{"compound": "surface-bound Al(CH3CH(CH2)CH3)3 on IrAl (110), Al/Ir-terminated", "method": "rev-vdW-DF2", "shortest adsorbate-to-substrate Al–Ir bond distance [Å]": 2.67, "shortest adsorbate-to-substrate H–Ir bond distance [Å]": 1.94, "longest Al-C bond length in the adsorbate [Å]": 2.05, "d_max(C-C) within the adsorbate [Å]": 1.54, "longest C-H bond length in the adsorbate [Å]": 1.20}